DFT results

compound	functional	segregation energy from the bulk [eV]	shift of the electron barrier [eV]	volume added by the dopant [Å³]
amorphous Ti0.62(Si,Ge)0.38 contact on Si0.5Ge0.5 (sample 1) with As next to 3 Ti, 3 Ge and 1 Si atoms at void site 3 of the film	r²SCAN (VASP, relaxed)	-1.23	0.0142	7.16